Simulation summary

Q: What does r2SCAN+rVV10 give for Hf2AsS2 (R-3m)?
A: The reflectance dip wavelength is 520 nm and the reflectance at the local minimum of the reflection spectrum is 23 %.

Task: estimate the r2SCAN result for RhFeTiGe (F-43m).
Answer: reflectance dip wavelength 560 nm and reflectance at the local minimum of the reflection spectrum 45 %

Q: What does r2SCAN give for Ni2CoSr (R-3m)?
A: The reflectance dip wavelength is 510 nm and the reflectance at the local minimum of the reflection spectrum is 49 %.

Task: estimate the r2SCAN result for FeCrVNb (F-43m).
Answer: reflectance dip wavelength 450 nm and reflectance at the local minimum of the reflection spectrum 52 %

Q: What does r2SCAN give for niobium indium carbide (R3m)?
A: The reflectance dip wavelength is 530 nm and the reflectance at the local minimum of the reflection spectrum is 46 %.

Task: estimate the r2SCAN result for In4AgPd2Ba (R-3m).
Answer: reflectance dip wavelength 460 nm and reflectance at the local minimum of the reflection spectrum 42 %

Q: What does r2SCAN give for AlGa3Mg4Sr2 (P-4m2)?
A: The reflectance dip wavelength is 700 nm and the reflectance at the local minimum of the reflection spectrum is 48 %.

Task: estimate the r2SCAN result for ScRh2Sb (Fm-3m).
Answer: reflectance dip wavelength 540 nm and reflectance at the local minimum of the reflection spectrum 39 %

Task: estimate the r2SCAN result for InYSi (Cmcm).
Answer: reflectance dip wavelength 420 nm and reflectance at the local minimum of the reflection spectrum 50 %

Q: What does r2SCAN give for CaIr2Ge2 (I4/mmm)?
A: The reflectance dip wavelength is 440 nm and the reflectance at the local minimum of the reflection spectrum is 34 %.

Task: estimate the r2SCAN result for AmYbO4 (R-3m).
Answer: reflectance dip wavelength 460 nm and reflectance at the local minimum of the reflection spectrum 14 %

Task: estimate the r2SCAN result for ReLu2C2 (Pnma).
Answer: reflectance dip wavelength 490 nm and reflectance at the local minimum of the reflection spectrum 41 %

Task: estimate the r2SCAN result for Sr2Mg3In4Al (P-4m2).
Answer: reflectance dip wavelength 660 nm and reflectance at the local minimum of the reflection spectrum 52 %

Task: estimate the r2SCAN result for Ga2RuTi2 (P4/mbm).
Answer: reflectance dip wavelength 480 nm and reflectance at the local minimum of the reflection spectrum 55 %

Task: estimate the r2SCAN result for YLa2CaS4 (P2/m).
Answer: reflectance dip wavelength 400 nm and reflectance at the local minimum of the reflection spectrum 6 %

Task: estimate the r2SCAN result for Ni3CrSb4 (P-3m1).
Answer: reflectance dip wavelength 460 nm and reflectance at the local minimum of the reflection spectrum 43 %

Q: What does r2SCAN give for Cu4P (I-42m)?
A: The reflectance dip wavelength is 700 nm and the reflectance at the local minimum of the reflection spectrum is 49 %.

Q: What does r2SCAN give for Ag2LaSr (Fm-3m)?
A: The reflectance dip wavelength is 530 nm and the reflectance at the local minimum of the reflection spectrum is 31 %.

Q: What does r2SCAN+rVV10 give for La6CaSe8 (Fm-3m)?
A: The reflectance dip wavelength is 680 nm and the reflectance at the local minimum of the reflection spectrum is 9 %.

Q: What does r2SCAN give for Ni2S (Cmc21)?
A: The reflectance dip wavelength is 550 nm and the reflectance at the local minimum of the reflection spectrum is 45 %.

Q: What does r2SCAN give for AuCuPd2Mg4 (R-3m)?
A: The reflectance dip wavelength is 550 nm and the reflectance at the local minimum of the reflection spectrum is 63 %.

Q: What does r2SCAN give for ZnAl4 (R-3m)?
A: The reflectance dip wavelength is 670 nm and the reflectance at the local minimum of the reflection spectrum is 84 %.

Task: estimate the r2SCAN result for In3Cu2RhMg3 (P-62m).
Answer: reflectance dip wavelength 600 nm and reflectance at the local minimum of the reflection spectrum 63 %

Task: estimate the r2SCAN result for Pt4Sr2LiGe3 (P-4m2).
Answer: reflectance dip wavelength 420 nm and reflectance at the local minimum of the reflection spectrum 37 %

Q: What does r2SCAN give for CaP5 (P21/m)?
A: The reflectance dip wavelength is 560 nm and the reflectance at the local minimum of the reflection spectrum is 30 %.

Task: estimate the r2SCAN result for Mg3Pd3In (R-3m).
Answer: reflectance dip wavelength 440 nm and reflectance at the local minimum of the reflection spectrum 37 %

Q: What does r2SCAN give for Au3Ag4 (Immm)?
A: The reflectance dip wavelength is 430 nm and the reflectance at the local minimum of the reflection spectrum is 35 %.

Task: estimate the r2SCAN result for Ba5Ga5Pb (P-6m2).
Answer: reflectance dip wavelength 520 nm and reflectance at the local minimum of the reflection spectrum 48 %

Q: What does r2SCAN give for GaAu3Sr2Ge4 (P-4m2)?
A: The reflectance dip wavelength is 400 nm and the reflectance at the local minimum of the reflection spectrum is 45 %.

Q: What does r2SCAN give for Cr2As (P4/nmm)?
A: The reflectance dip wavelength is 650 nm and the reflectance at the local minimum of the reflection spectrum is 40 %.

Task: estimate the r2SCAN+rVV10 result for Sn3Bi (Fm-3m).
Answer: reflectance dip wavelength 600 nm and reflectance at the local minimum of the reflection spectrum 81 %

Q: What does r2SCAN+rVV10 give for Sr2Sb2Te (I4/mmm)?
A: The reflectance dip wavelength is 460 nm and the reflectance at the local minimum of the reflection spectrum is 19 %.